Simulation summary

Q: What does HSE06 on r2SCAN geometries give for an In atom (bonded to 4 O at 1.99 to 2.14 Å) in low-density a-InGaZnO4 model with ρ = 5.24 g·cm⁻³ (quenched structure 3, no defects) (remark: such values missed their lab check, which had only other elements; a learned potential made the glass)?
A: The quadrupole coupling C_Q of ¹¹⁵In is -316 MHz.

Task: estimate the LAK on r2SCAN geometries result for an In atom (bonded to 5 O; to 6 O without the defect; 3.32 Å from the defect) at interstitial H (charge -1; as H on metal; nearest metals In at 1.8 Å, Zn at 2.2 Å, Zn at 2.5 Å, Zn at 3.2 Å and In at 3.3 Å) in amorphous In-Ga-Zn oxide (In:Ga:Zn = 5:1:6) (remark: such values missed their lab check, which had only other elements; a learned potential made the glass; usually not the lowest form at this charge).
Answer: quadrupole coupling C_Q of ¹¹⁵In 312 MHz

Task: estimate the DFT-r2SCAN result for an In atom (bonded to 5 O; to 6 O without the defect; 2.51 Å from the defect) at an O vacancy holding one H (charge +1; as H on metal; the missing O was bonded to 3 In; nearest metals In at 2.0 Å, In at 2.5 Å, Zn at 2.8 Å, In at 2.9 Å and In at 3.3 Å) in amorphous In-Ga-Zn oxide (In:Ga:Zn = 4:2:3) (remark: such values missed their lab check, which had only other elements; a learned potential made the glass).
Answer: quadrupole coupling C_Q of ¹¹⁵In 287 MHz and field-gradient asymmetry η 0.38

Task: estimate the DFT-r2SCAN result for an In atom (bonded to 4 O; 3.06 Å from the defect) at an O vacancy holding one H (charge +1; as H on metal; the missing O was bonded to 3 In and 1 Ga; nearest metals In at 2.1 Å, Ga at 2.2 Å, In at 2.3 Å, In at 2.7 Å and Zn at 3.0 Å) in amorphous multicomponent oxide with In, Ga and Zn cations in a mole ratio of 4:1:1 (remark: such values missed their lab check, which had only other elements; a learned potential made the glass).
Answer: quadrupole coupling C_Q of ¹¹⁵In 91 MHz and field-gradient asymmetry η 0.49

Task: estimate the HSE06 on r2SCAN geometries result for an In atom (bonded to 5 O and 1 H; to 6 O without the defect; 2.31 Å from the defect) at an O vacancy holding one H (charge +1; as H on metal; the missing O was bonded to 3 In; nearest metals In at 2.2 Å, In at 2.2 Å, In at 2.3 Å, In at 3.8 Å and In at 3.8 Å) in amorphous In2O3 (a-In2O3) (remark: such values missed their lab check, which had only other elements; a learned potential made the glass).
Answer: quadrupole coupling C_Q of ¹¹⁵In 307 MHz

Task: estimate the HSE06 on r2SCAN geometries result for an In atom (with a share of the trapped electrons; neighbours O at 2.13, 2.22, 2.26 and 2.29 Å; nearest metal In at 2.87 Å; 1.71 Å from the defect) at an O vacancy (charge 0; the missing O was bonded to 3 In; nearest metals In at 1.7 Å, In at 1.9 Å, In at 2.3 Å, In at 3.1 Å and Ga at 3.3 Å) in amorphous multicomponent oxide with In, Ga and Zn cations in a mole ratio of 2:1:1 (remark: such values missed their lab check, which had only other elements; a learned potential made the glass).
Answer: quadrupole coupling C_Q of ¹¹⁵In -264 MHz and field-gradient asymmetry η 0.39

Q: What does LAK on r2SCAN geometries give for an In atom (bonded to 6 O; 2.18 Å from the defect) at an O vacancy (charge +2; the missing O was bonded to 3 In; nearest metals In at 2.2 Å, In at 2.3 Å, In at 2.3 Å, In at 3.6 Å and In at 3.6 Å) in amorphous In-Ga oxide (In:Ga = 3:1) (remark: such values missed their lab check, which had only other elements; a learned potential made the glass)?
A: The quadrupole coupling C_Q of ¹¹⁵In is 105 MHz.

Task: estimate the HSE06 on r2SCAN geometries result for an In atom (bonded to 6 O at 2.12 to 2.27 Å) in amorphous multicomponent oxide with In, Ga and Zn cations in a mole ratio of 2:2:1 (quenched structure 1, no defects) (remark: such values missed their lab check, which had only other elements; a learned potential made the glass).
Answer: quadrupole coupling C_Q of ¹¹⁵In 175 MHz

Task: estimate the LAK on r2SCAN geometries result for an In atom (bonded to 6 O at 2.14 to 2.23 Å) in amorphous In-Ga oxide (In:Ga = 1:1) (defect-free, quenched sample 3) (remark: such values missed their lab check, which had only other elements; a learned potential made the glass; the sign means little, as η is near 1).
Answer: quadrupole coupling C_Q of ¹¹⁵In -101 MHz